Formula	Symmetry	Case	Functional	Result
In2Ga2AsSb3	Pm	neutral As interstitial, 32-atom cell	DFT-r2SCAN	displacement d_max of the most displaced host atom 1.326 Å
tin titanium oxide (SnTiO₃)	-	neutral Sn_Ti in a sheet, supercell size: 30 atoms	DFT-PBEsol	conduction band minimum below the vacuum level 3.26 eV
calcium copper iridium oxide (CaCu₃Ir₄O₁₂)	Im3̄	Au_Cu, on 1 of 6 sublattice sites	DFT-r2SCAN	length of lattice vector a 7.482 Å; average distance from the dopant site to its 4 nearest neighbors 1.989 Å; ΔV/V (per-atom volumes) 1.499 %
strontium titanium cobalt oxide (Sr₄TiCoO₈)	Cmmm	-	DFT-r2SCAN	largest local spin magnetic moment μ_spin 0.831 μ_B